According to r2SCAN meta-GGA, Si-site N in the core of the 90° Si-core Shockley partial in SiC in F-43m (Burgers vector 1/6⟨112⟩, line along ⟨110⟩, glide plane (111), core structure: glide set, with the double-period reconstruction, one defect per 12.3 Å of line) (remark: not checked against measurements) has a +1/0 charge-state transition energy at the dislocation core, referenced to the bulk valence band edge of 0.80 eV, a 0/-1 charge-state transition energy at the dislocation core, referenced to the bulk valence band edge of 1.65 eV and an ε(+1/0) − E_VBM in the bulk of 1.35 eV. At the HSE06 on r²SCAN geometries level, Au_Ga substitutional defect in the Ga core of a pure-edge Lomer dislocation in GaAs in F-43m (Burgers vector 1/2⟨110⟩, line along ⟨110⟩, glide plane (001), core structure: 5/7 ring, one defect per 16.0 Å of line) (remark: not checked against measurements; the crystal between the cell's cores is strongly sheared) shows an ε(+1/0) − E_VBM in the bulk of 0.02 eV, an ε(0/-1) − E_VBM in the bulk of 0.36 eV and an ε(-1/-2) − E_VBM in the bulk of 0.70 eV.